Computed values

Crystal & Symmetry & Theory & Result \\
\hline
NaCaAsO4 & #62 & G0W0 with the Bethe-Salpeter equation (from r2SCAN) & theoretical optical bandgap at the G0W0/BSE level 6.09 eV; G0W0-BSE energy of the first direct exciton 6.09 eV; theoretical exciton binding energy included in the optical gap 1.01 eV \\
inverse perovskite Ba3SiO & - & r2SCAN+rVV10 & net magnetization 0.0 μ_B/atom \\